When CuNiMoO5 in C2/c is calculated with DFT (r2SCAN), the maximum local magnetic moment is 1.58 μB and the saturation magnetisation μ_0M_s is 0.00 T.

When CdMnGeO4 in Pnma is calculated with r2SCAN+U+rVV10, the maximum local magnetic moment is 4.21 μB, the saturation magnetisation μ_0M_s is 0.00 T and the energy change from FM to the most stable non-FM ordering is -15 meV per magnetic atom.

When MnAlSi in Fdd2 is calculated with DFT (r2SCAN), the maximum local magnetic moment is 1.69 μB, the saturation magnetisation μ_0M_s is 0.00 T and the energy change from FM to the most stable non-FM ordering is -247 meV per magnetic atom.

When CrSe in P4/nmm is calculated with r2SCAN+rVV10, the maximum local magnetic moment is 3.39 μB, the saturation magnetisation μ_0M_s is 0.00 T, the absolute spin polarisation at the Fermi level is 0.00 % and the energy change from FM to the most stable non-FM ordering is -111 meV per magnetic atom. Experimentally, CrSe (phase not stated) has an ordered moment of 2.9 μB (for Cr, in the basal plane, only the component perpendicular to c; non-collinear umbrella structure, total moment is larger, neutron diffraction).

We ran DFT (r2SCAN) on orthorhombic perovskite CaMnO3 and found that its maximum local magnetic moment is 2.41 μB, its saturation magnetisation μ_0M_s is 0.00 T and its energy change from FM to the most stable non-FM ordering is -42 meV per magnetic atom. Experimentally, it has an ordered moment of 2.75 μB (orthorhombic perovskite, for Mn).

We ran r2SCAN+U on RbFeF4 in Pmmn and found that its maximum local magnetic moment is 4.02 μB, its saturation magnetisation μ_0M_s is 0.00 T and its energy change from FM to the most stable non-FM ordering is -83 meV per magnetic atom.

When Zn6Mn2As2Te5 in P42/nmc is calculated with r2SCAN+rVV10, the maximum local magnetic moment is 3.99 μB, the saturation magnetisation μ_0M_s is 0.00 T and the energy change from FM to the most stable non-FM ordering is -419 meV per magnetic atom.

When CoHf2Se6 in P-3m1 is calculated with r2SCAN+rVV10 (remark: the magnetic order is undecided), the maximum local magnetic moment is 0.18 μB, the saturation magnetisation μ_0M_s is 0.00 T, the absolute spin polarisation at the Fermi level is 0.00 % and the energy change from FM to the most stable non-FM ordering is 0.0 meV per magnetic atom.

When AuVCl6 in R-3 is calculated with r2SCAN+U+rVV10, the maximum local magnetic moment is 1.71 μB, the saturation magnetisation μ_0M_s is 0.00 T and the energy change from FM to the most stable non-FM ordering is -9 meV per magnetic atom.

We ran DFT (r2SCAN) on YCo in P63/mmc and found that its maximum local magnetic moment is 1.36 μB, its saturation magnetisation μ_0M_s is 0.00 T, its absolute spin polarisation at the Fermi level is 0.00 % and its energy change from FM to the most stable non-FM ordering is -42 meV per magnetic atom. In the lab, YCo (amorphous) shows a saturation moment per atom of 0.3 μB (film, 4.2 K).

We ran DFT (r2SCAN) on LiCo2Rh in Pm (remark: the magnetic order is undecided) and found that its maximum local magnetic moment is 2.03 μB, its saturation magnetisation μ_0M_s is 0.99 T, its absolute spin polarisation at the Fermi level is 51 % and its energy change from FM to the most stable non-FM ordering is 0.0 meV per magnetic atom.

We ran DFT (r2SCAN) on Li8Ti5Mn3Co8Ge8 in I-43m and found that its maximum local magnetic moment is 3.58 μB, its saturation magnetisation μ_0M_s is 0.27 T, its absolute spin polarisation at the Fermi level is 100 % and its energy change from FM to the most stable non-FM ordering is 79 meV per magnetic atom.

When MnScVO5 in C2/c is calculated with r2SCAN+U, the maximum local magnetic moment is 4.19 μB, the saturation magnetisation μ_0M_s is 0.00 T and the energy change from FM to the most stable non-FM ordering is -11 meV per magnetic atom.

We ran DFT (r2SCAN) on SrCrCoPdP3 in P2/c (remark: the magnetic order is undecided) and found that its maximum local magnetic moment is 2.47 μB, its saturation magnetisation μ_0M_s is 0.03 T, its absolute spin polarisation at the Fermi level is 5 % and its energy change from FM to the most stable non-FM ordering is -44 meV per magnetic atom.

When WO in P42/mmc is calculated with r2SCAN+U, the maximum local magnetic moment is 1.49 μB, the saturation magnetisation μ_0M_s is 0.00 T and the energy change from FM to the most stable non-FM ordering is -430 meV per magnetic atom.

We ran DFT (r2SCAN) on Fe2CoNi in Fm-3m and found that its maximum local magnetic moment is 3.12 μB, its saturation magnetisation μ_0M_s is 2.23 T, its absolute spin polarisation at the Fermi level is 79 % and its energy change from FM to the most stable non-FM ordering is 166 meV per magnetic atom.